Simulation summary

crystal, system, method, remark, result
formation of [VO2Cl2]⁻ from [VOCl2(OH)(H2O)2] in aqueous solution with release of 2 H2O and one H⁺, -, ωB97M-V/SMD//B3LYP-D4 with 12 explicit outer waters, this method missed its lab check; the method's mean absolute error on like measurements is 1.6 log units; a species may have a lower form, −log₁₀ Ka (T = 25 °C) 0.7; ΔG°_rxn(25 °C) 3.8 kJ/mol
the aqueous equilibrium [Ta(C4H4O6)(OH)3(H2O)] ⇌ [Ta(C4H3O6)(OH)3]⁻ + H2O + H⁺, "ligand, in any protonation state: L-tartrate", ωB97M-V/SMD//B3LYP-D4 with 12 explicit outer waters plus a DLPNO-CCSD(T) correction found without them, the same calculation in ωB97M-V/SMD missed its lab check; the method's mean absolute error on like measurements is 1.9 log units, −log₁₀ Ka (T = 25 °C) -0.1
the aqueous equilibrium C3H7NO2 ⇌ C3H6NO2⁻ + H⁺, "ligand, in any protonation state: β-alaninate", LC-ωPBE-D3(BJ)/SMD//B3LYP-D4 with no outer waters and a literature proton hydration energy, the same calculation in ωB97M-V/SMD missed its lab check; the method's mean absolute error on like measurements is 3.8 log units, −log₁₀ Ka (T = 25 °C) 13.6
[In(NH3)2(H2O)4]3+ = [In(NH3)2(OH)(H2O)3]2+ + H+ (aqueous), -, r²SCAN-D4/SMD//B3LYP-D4 with no outer waters and a literature proton hydration energy, the same calculation in ωB97M-V/SMD missed its lab check; the method's mean absolute error on like measurements is 4.0 log units, −log₁₀ Ka (T = 25 °C) 1.1
acid dissociation [Ga(CH3N5)(OH)(H2O)4]²⁺ ⇌ [Ga(CH3N5)(OH)2(H2O)3]⁺ + H⁺ in water, "ligand, in any protonation state: 5-aminotetrazolate", ωB97M-V/C-PCM//B3LYP-D4 with no outer waters and a literature proton hydration energy, the same calculation in ωB97M-V/SMD missed its lab check, −log₁₀ Ka (T = 25 °C) -2.3
reaction [HfF3(OH)(H2O)2](aq) ⇌ [HfF3(OH)2(H2O)]⁻(aq) + H⁺(aq), -, PBE0-D3(BJ)/SMD//B3LYP-D4 with no outer waters and a literature proton hydration energy, the same calculation in ωB97M-V/SMD missed its lab check; the method's mean absolute error on like measurements is 4.1 log units, −log₁₀ Ka (T = 25 °C) 6.6
reaction [Hf(HO2)(OH)3(H2O)2](aq) ⇌ [Hf(O2)(OH)3(H2O)2]⁻(aq) + H⁺(aq), "ligand, in any protonation state: peroxide", LC-ωPBE-D3(BJ)/SMD//B3LYP-D4 with no outer waters and a literature proton hydration energy, the same calculation in ωB97M-V/SMD missed its lab check; the method's mean absolute error on like measurements is 4.1 log units, −log₁₀ Ka (T = 25 °C) 7.9
ionization equilibrium [TaCl2(OH)4]⁻ ⇌ H⁺ + [TaOCl2(OH)3]²⁻ in water, -, r²SCAN-D4/SMD//B3LYP-D4 with no outer waters and a literature proton hydration energy, the same calculation in ωB97M-V/SMD missed its lab check; the method's mean absolute error on like measurements is 4.0 log units, −log₁₀ Ka (T = 25 °C) 6.6
aqueous deprotonation reaction [SnCl(H2O)3]⁺ → [SnCl(OH)(H2O)2] + H⁺, -, PBE0-D3(BJ)/SMD//B3LYP-D4 with no outer waters and a literature proton hydration energy, the same calculation in ωB97M-V/SMD missed its lab check; the method's mean absolute error on like measurements is 4.1 log units, −log₁₀ Ka (T = 25 °C) 4.0
reaction [NbOCl(OH)2(H2O)2](aq) ⇌ [NbOCl(OH)3(H2O)]⁻(aq) + H⁺(aq), -, ωB97M-V/C-PCM//B3LYP-D4 with no outer waters and a literature proton hydration energy, the same calculation in ωB97M-V/SMD missed its lab check, −log₁₀ Ka (T = 25 °C) 1.7
dissociation equilibrium [Fe(C2HO4)(H2O)5]²⁺ ⇄ H⁺ + [Fe(C2O4)(H2O)4]⁺ + H2O in aqueous medium, "ligand, in any protonation state: oxalate", ωB97M-V/SMD//B3LYP-D4 with no outer waters and a literature proton hydration energy, this method missed its lab check; the method's mean absolute error on like measurements is 4.1 log units, −log₁₀ Ka (T = 25 °C) -11.7; ΔG°_rxn(25 °C) -66.8 kJ/mol
ionization equilibrium [Ce(SO4)2(H2O)6]⁻ ⇌ H⁺ + [Ce(SO4)2(OH)(H2O)5]²⁻ in water, "ligand, in any protonation state: sulfate", ωB97M-V/SMD//B3LYP-D4 with no outer waters and a literature proton hydration energy, this method missed its lab check; the method's mean absolute error on like measurements is 4.1 log units, −log₁₀ Ka (T = 25 °C) 13.6; ΔG°_rxn(25 °C) 77.7 kJ/mol